Q: What does r2SCAN meta-GGA give for Zn5Al2S8 in I-4m2?
A: The bulk modulus is 66 GPa.

Q: What does r2SCAN meta-GGA give for LaPdF7 in P2_1/c?
A: The energy of formation is -2.80 eV/atom.

Task: estimate the r2SCAN meta-GGA result for La2RuPt3Ge4 in P-4m2.
Answer: mean interband ε2 from 800 to 2500 nm 31

Q: What does r2SCAN+U+rVV10 give for C7H9CoNO7 in P-1?
A: The elastic constant (C24) is 0.2 GPa, the elastic constant (C25) is -2.9 GPa, the elastic constant (C26) is -23.4 GPa, the elastic constant (C34) is -5.0 GPa, the elastic constant (C35) is 2.1 GPa and the elastic constant (C36) is 0.2 GPa.